Calculated properties

[r2SCAN+rVV10] indium bismuthide [P4/nmm], ε = +2% along [110], all other strain components zero (remark: doubtful: the k-mesh, or the interpolation on it, may be too coarse): density of states within about 0.2 eV of the Fermi energy = 0.240 states/eV per atom, average vF = 5.878 10⁵ m/s
[DFT-r2SCAN] Ni5Ge [C2/m]: mean atomic volume = 10.9 Å³/atom